Simulation summary

[TASK] N-decorated O vacancy near the interface of amorphous Al2O3 on amorphous In3GaZn2O8, depth in a-Al2O3 = 0.4 Å, relative to interface 2 (remark: one site in one model; includes a wider rearrangement of the stack; an unsure charge correction; the same calculation in HSE06 missed its lab check): thermodynamic charge-state transition energy (+5/+4) measured from the valence band top of amorphous In3GaZn2O8 = 0.26 eV
[DFT-r2SCAN] substitutional N on an O site near the amorphous HfO2/amorphous In3GaZn2O8 interface, depth in a-In3GaZn2O8 = 6.4 Å, relative to interface 1 (remark: one site in one model; the glass itself may hold the carrier; includes a wider rearrangement of the stack; its depth differs with its charge; the same calculation in HSE06 missed its lab check): thermodynamic charge-state transition energy (+5/+4) measured from the valence band top of amorphous In3GaZn2O8 = 0.27 eV, thermodynamic charge-state transition energy (+4/+2) measured from the valence band top of amorphous In3GaZn2O8 = 0.41 eV